an isolated pair of neutral Pt and Au atoms, lowest electronic state found, positive if the Au end is positive by scalar-relativistic r2SCAN → dipole moment (1 Å apart) 0.05 D, dipole moment (1.1 Å apart) -0.70 D, dipole moment (1.2 Å apart) -0.39 D, dipole moment (1.3 Å apart) -0.77 D, dipole moment (1.4 Å apart) -0.33 D, dipole moment (1.5 Å apart) 0.04 D
gaseous Al(SiH3)Cl2, name: dichloro(silyl)aluminium by ωB97M-V without VV10//ωB97X-D3(BJ) → dipole moment 1.49 D
isolated neutral N–Al diatomic system, lowest-lying state found, taken as positive with the positive pole at Al by scalar-relativistic r2SCAN → dipole moment (0.07 Å apart) 4.00 D, dipole moment (0.1 Å apart) 4.76 D, dipole moment (0.125 Å apart) 3.20 D, dipole moment (0.15 Å apart) -0.69 D, dipole moment (0.2 Å apart) -1.50 D, dipole moment (0.25 Å apart) -1.27 D
gaseous [ZnH(OH)]2 by PBE0-D3(BJ) → dipole moment 0.01 D, HOMO energy -7.89 eV, calculated HOMO-LUMO gap 7.30 eV, zero-point energy 106.3 kJ/mol, standard entropy at 298 K 345 J/(mol K), harmonic wavenumber of the strongest infrared band 446 cm-1
an isolated pair of neutral Ca and Ru atoms, lowest electronic state found, positive if the Ru end is positive by scalar-relativistic r2SCAN → dipole moment (2 Å apart) -4.48 D
gaseous InCl2(acac), acac: acetylacetonato by PBE0-D3(BJ) → dipole moment 6.13 D, HOMO energy -7.66 eV, calculated HOMO-LUMO gap 5.48 eV, zero-point energy 302.0 kJ/mol, standard entropy at 298 K 476 J/(mol K), harmonic wavenumber of the strongest infrared band 1642 cm-1
isolated neutral Ag–In diatomic system, lowest-lying state found, taken as positive with the positive pole at In by scalar-relativistic r2SCAN → dipole moment (2.4 Å apart) 0.77 D
gaseous Hf(NHtBu)(OMe)3 by PBE0-D3(BJ) → dipole moment 0.12 D, HOMO energy -6.25 eV, calculated HOMO-LUMO gap 5.95 eV, zero-point energy 685.3 kJ/mol, standard entropy at 298 K 616 J/(mol K), harmonic wavenumber of the strongest infrared band 1225 cm-1
gaseous Ta(CH3O)Br4 by ωB97X-D3(BJ) → dipole moment 4.19 D
isolated neutral Ga–Sr diatomic system, lowest-lying state found, taken as positive with the positive pole at Sr by scalar-relativistic r2SCAN → dipole moment (0.25 Å apart) -1.54 D, dipole moment (0.3 Å apart) 3.93 D, dipole moment (0.35 Å apart) 4.31 D, dipole moment (0.4 Å apart) 0.38 D, dipole moment (0.45 Å apart) 2.92 D, dipole moment (0.5 Å apart) 2.28 D
gaseous Al2(tBu)4(CH5N2)2 (CH5N2 has SMILES C[N-]N), from the crystal with space group P21/c, 2 formula units per primitive cell, an ordered model of a disordered crystal by rev-vdW-DF2 → dipole moment 0.00 D, mean Al-N bond length 1.951 Å, mean Al-C bond length 2.022 Å
gaseous ZrEt3 by PBE0-D3(BJ) → dipole moment 0.37 D, HOMO energy -4.56 eV, calculated HOMO-LUMO gap 3.27 eV, zero-point energy 491.8 kJ/mol, standard entropy at 298 K 492 J/(mol K), harmonic wavenumber of the strongest infrared band 3020 cm-1
gaseous NbBr3, name: niobium tribromide by ωB97M-V without VV10//ωB97X-D3(BJ) → dipole moment 0.93 D
gaseous ZnMe(hmds), name: (bis(trimethylsilyl)amido)(methyl)zinc by ωB97M-V without VV10//ωB97X-D3(BJ) → dipole moment 0.53 D
gaseous MoHCp(OH)(CO)(NO) by ωB97X-D3(BJ) → dipole moment 2.63 D
gaseous Hf(C6H6NO)2(NMe2)2 (C6H6NO has SMILES Cc1cccc([O-])n1), from the crystal with space group P-1, 2 formula units per primitive cell, hypothetical packing copied from the Ti analogue by rev-vdW-DF2 → dipole moment 3.70 D, mean Hf-O bond length 2.128 Å, mean Hf-N bond length 2.199 Å
gaseous InH3(py), py: pyridine by PBE0-D3(BJ) → dipole moment 6.32 D, HOMO energy -7.07 eV, calculated HOMO-LUMO gap 5.20 eV, zero-point energy 285.3 kJ/mol, standard entropy at 298 K 370 J/(mol K), harmonic wavenumber of the strongest infrared band 1755 cm-1
isolated neutral B–Au diatomic system, lowest-lying state found, taken as positive with the positive pole at Au by scalar-relativistic r2SCAN → dipole moment (1.1 Å apart) -0.02 D, dipole moment (1.2 Å apart) 0.40 D, dipole moment (1.3 Å apart) 0.71 D, dipole moment (1.4 Å apart) 0.93 D, dipole moment (1.5 Å apart) 1.07 D, dipole moment (1.6 Å apart) 1.13 D
gaseous Hf(OMe)4(py), py: pyridine by PBE0-D3(BJ) → dipole moment 4.01 D, HOMO energy -7.01 eV, calculated HOMO-LUMO gap 5.51 eV, zero-point energy 672.1 kJ/mol, standard entropy at 298 K 648 J/(mol K), harmonic wavenumber of the strongest infrared band 1219 cm-1
an isolated pair of neutral C and Hf atoms, lowest electronic state found, positive if the Hf end is positive by scalar-relativistic r2SCAN → dipole moment (1.1 Å apart) 0.11 D, dipole moment (1.2 Å apart) 2.82 D, dipole moment (1.3 Å apart) 1.70 D, dipole moment (1.4 Å apart) 2.43 D, dipole moment (1.5 Å apart) 3.14 D, dipole moment (1.6 Å apart) 3.79 D
gaseous Ru(triaz)3, triaz: 1,3-diisopropyltriazenido by PBE0-D3(BJ) → dipole moment 0.46 D, HOMO energy -5.63 eV, calculated HOMO-LUMO gap 3.33 eV, zero-point energy 1620.3 kJ/mol, standard entropy at 298 K 857 J/(mol K), harmonic wavenumber of the strongest infrared band 1331 cm-1
isolated neutral Te–Au diatomic system, lowest-lying state found, taken as positive with the positive pole at Au by scalar-relativistic r2SCAN → dipole moment (0.9 Å apart) 6.66 D, dipole moment (1 Å apart) -2.33 D, dipole moment (1.1 Å apart) -1.37 D, dipole moment (1.2 Å apart) -0.49 D, dipole moment (1.3 Å apart) -0.20 D, dipole moment (1.4 Å apart) 0.41 D
an isolated pair of neutral He and Ag atoms, lowest electronic state found, positive if the Ag end is positive by scalar-relativistic r2SCAN → dipole moment (0.7 Å apart) -0.87 D, dipole moment (0.8 Å apart) -1.36 D, dipole moment (0.9 Å apart) -1.83 D, dipole moment (1 Å apart) -2.18 D, dipole moment (1.1 Å apart) -2.39 D, dipole moment (1.2 Å apart) -2.49 D
an isolated pair of neutral Zn and Ba atoms, lowest electronic state found, positive if the Ba end is positive by scalar-relativistic r2SCAN → dipole moment (0.3 Å apart) 0.71 D, dipole moment (0.35 Å apart) 0.68 D, dipole moment (0.4 Å apart) 0.40 D, dipole moment (0.45 Å apart) -0.07 D, dipole moment (0.5 Å apart) -1.20 D, dipole moment (0.6 Å apart) 2.52 D
isolated neutral Re–Pt diatomic system, lowest-lying state found, taken as positive with the positive pole at Pt by scalar-relativistic r2SCAN → dipole moment (1 Å apart) -1.40 D, dipole moment (1.1 Å apart) -1.42 D, dipole moment (1.2 Å apart) -0.74 D, dipole moment (1.3 Å apart) -0.91 D, dipole moment (1.4 Å apart) 1.30 D, dipole moment (1.5 Å apart) 1.03 D
gaseous [CdI2]2 by PBE0-D3(BJ) → dipole moment 0.03 D, HOMO energy -7.51 eV, calculated HOMO-LUMO gap 5.08 eV, zero-point energy 7.0 kJ/mol, standard entropy at 298 K 497 J/(mol K), harmonic wavenumber of the strongest infrared band 217 cm-1
gaseous GaMe2(nPr), name: dimethyl(propyl)gallium by ωB97M-V without VV10//ωB97X-D3(BJ) → dipole moment 0.20 D
gaseous [GaH2(OtBu)]2 by PBE0-D3(BJ) → dipole moment 0.03 D, HOMO energy -7.26 eV, calculated HOMO-LUMO gap 6.96 eV, zero-point energy 739.8 kJ/mol, standard entropy at 298 K 548 J/(mol K), harmonic wavenumber of the strongest infrared band 700 cm-1
gaseous In(SiH3)(CH3)2 by ωB97X-D3(BJ) → dipole moment 1.06 D
isolated neutral Ti–Sr diatomic system, lowest-lying state found, taken as positive with the positive pole at Sr by scalar-relativistic r2SCAN → dipole moment (0.6 Å apart) 2.54 D, dipole moment (0.7 Å apart) 1.98 D, dipole moment (0.8 Å apart) 1.59 D, dipole moment (0.9 Å apart) 0.76 D, dipole moment (1 Å apart) 0.31 D, dipole moment (1.1 Å apart) -0.05 D
isolated neutral Na–Ge diatomic system, lowest-lying state found, taken as positive with the positive pole at Ge by scalar-relativistic r2SCAN → dipole moment (0.15 Å apart) 0.21 D, dipole moment (0.2 Å apart) -0.22 D, dipole moment (0.25 Å apart) -4.67 D, dipole moment (0.3 Å apart) -3.84 D, dipole moment (0.35 Å apart) -2.27 D, dipole moment (0.4 Å apart) -0.24 D
gaseous [PbF2]2 by PBE0-D3(BJ) → dipole moment 0.03 D, HOMO energy -8.81 eV, calculated HOMO-LUMO gap 6.79 eV, zero-point energy 18.1 kJ/mol, standard entropy at 298 K 417 J/(mol K), harmonic wavenumber of the strongest infrared band 374 cm-1